AgPt₅ in Cmmm by WC → formation energy per atom 0.03 eV atom⁻¹
TaAg in P4/mmm by SevenNet-l3i5 (machine-learned potential) → formation energy per atom 0.34 eV atom⁻¹
Li₂Pt₃Ti in Cmmm by HSE06 hybrid DFT → V/N 13.7 Å3/atom
Fe3Rh2 in P4/mmm by PBEsol+DMFT → largest screened d-shell local moment in the paramagnetic phase 2.736 Bohr magnetons, largest instantaneous d-shell moment m_inst 2.920 Bohr magnetons
RuMg₆S₆O₂ in I4/mmm by rVV10 → maximum local spin moment 1.462 Bohr magnetons
Zn₂CdSe₃ in P3m1 by HSE06 hybrid DFT → calculated E_gap 1.58 eV
Ir2Ni in P-3m1, -0.75% biaxial strain in the (11-20) plane by PBEsol+DMFT → largest screened d-shell local moment in the paramagnetic phase 0.149 Bohr magnetons, largest instantaneous d-shell moment m_inst 1.050 Bohr magnetons, mass enhancement m*/m 1.267
Na₅HF₄ in C2/m, +0.5% biaxial strain in the (010) plane by HSE06 hybrid DFT → maximum first-shell bond length around sodium 2.362 Å, out-of-plane strain normal to (010) -0.297 %